Simulation summary

[PBE+D3(BJ)] ZrV2SSe5 (space group #156), -3.6% equibiaxial strain in (0001): volume = 19.3 Å³/atom